Compound & Space group & System & Theory & Remark & Result \\
\hline
Cd2SSe & P3m1, trigonal & - & PBE+SOC & without LO-TO splitting & highest zone-center phonon 246 cm⁻¹ \\
hexagonal GeSb4Te7 & P-3m1, trigonal & +1.2% (0001) biaxial strain & rVV10 & - & lowest optical phonon at the zone centre (negative if imaginary) -33.81 cm⁻¹ \\
GaAl2BN4 & P-6m2, hexagonal & at 1 gigapascals & PBE+D3(BJ) & - & calculated band gap 1.94 eV \\
YGa2N3 & P-3m1 & - & PET-OMAD-S (machine-learned potential) & - & volume 11.0 Å³ per atom \\
MoTiCr2N4 & P2/m, monoclinic & - & PBEsol & - & volume 9.0 Å³ per atom \\
ilmenite-type MgSnO3 & - & -0.5% (0001) biaxial strain & PBEsol & - & volume 11.3 Å³ per atom \\
Se & Pmma, orthorhombic & +1.5% (001) biaxial strain & LDA & - & density of states within about 0.2 eV of the Fermi level 0.492 states/eV per atom; mean Fermi velocity 9.609 10⁵ m/s \\
SrMgSeTe & R3m & on the lattice of BaMgSeTe & PBE0@PBE & - & calculated smallest direct gap 2.877 eV \\
TiTaCo2 & P4/mmm & - & SevenNet-0 (machine-learned potential) & - & elastic constant C11 152.2 GPa; elastic constant C12 171.3 GPa; elastic constant C13 179.6 GPa; elastic constant C33 260.2 GPa; elastic constant C44 7.45 GPa \\
Gd3Ni7P4 & C2/m, monoclinic & - & PBE+U & - & lattice constant a 14.68 Å; lattice constant b 3.826 Å; lattice constant c 8.968 Å; β of the conventional cell 126.7 ° \\
AgCuGeS3 & Cm, monoclinic & - & PBE & - & lowest optical phonon at the zone centre (negative if imaginary) 41.36 cm⁻¹ \\
PbCaCd2O4 & P4/mmm, tetragonal & - & MACE-MPA-0 (machine-learned potential) & - & formation energy -1.40 eV per atom \\